Calculated properties

| crystal | symmetry | functional | result |
|---|---|---|---|
| CrThS3 | P21/m | r²SCAN | E_f -1.7 eV per atom |
| Li4Cu2Se3 | C2/m | r2SCANh | magnetic moment per atom 0.0 μB/atom |
| Lu2CoGa8 | P4/mmm | r²SCAN | shear modulus 52.8 GPa; Young's modulus 133 GPa |
| La2MgCrO6 | P-1 | r²SCAN | E_f -3.2 eV per atom |